Calculations on the dissociation step *Mo(CH2CHCH2)(CO) → *Mo(CO) + *CH2CHCH2 on the (321) facet of Mo with r2SCAN+rVV10//rev-vdW-DF2 (remark: the same calculation in rev-vdW-DF2 missed its lab check) yield an activation energy (Ea) relative to the adsorbed reactant state of 0.59 eV.
With optB88-vdW//rev-vdW-DF2, we obtain for the reaction HCOO* → HCO* + O* on Ru(0001) (remark: the same calculation in rev-vdW-DF2 missed its lab check) an activation energy (Ea) relative to the adsorbed reactant state of 0.96 eV.